DFT results

HSE06 run on ordered Mg1.75Zn0.25Ge (P-43m) (remark: without LO-TO splitting) finished: top zone-centre optical mode = 332 cm^-1